Computed values

LAK on r2SCAN geometries run on amorphous InGaZnO4, O atom (bonded to 1 In, 1 Ga and 2 Zn; 3.12 Å from the defect) at an O vacancy (charge +2; the missing O was bonded to 1 In and 2 Ga; nearest metals Ga at 1.9 Å, Ga at 2.2 Å, In at 2.3 Å, Zn at 2.8 Å and Zn at 2.9 Å) (remark: such values missed their lab check; a learned potential made the glass) finished: nuclear quadrupole coupling constant C_Q of ¹⁷O = -2.44 MHz
LAK on r2SCAN geometries run on non-crystalline In–Ga–Zn oxide with [In]:[Ga]:[Zn] = 1:3:2, O atom (bonded to 2 Ga and 1 Zn; 3.13 Å from the defect) at an O vacancy holding one H (charge -1; as H on metal; the missing O was bonded to 2 In and 1 Ga; nearest metals Ga at 1.8 Å, In at 1.8 Å, In at 2.0 Å, Ga at 3.2 Å and Ga at 3.2 Å) (remark: such values missed their lab check; a learned potential made the glass; it may ionize in a larger cell; metals trap two of the electrons, and in HSE06 such forms are almost never as stable as charge +1) finished: nuclear quadrupole coupling constant C_Q of ¹⁷O = 4.52 MHz